Computed values

the RPA on formation and cohesion (on r²SCAN's orbitals) run on Au3GaO4 (P-1) finished: random-phase-approximation (RPA) formation energy = -0.61 eV/atom, cohesive energy E_coh from ACFDT-RPA = 3.41 eV/atom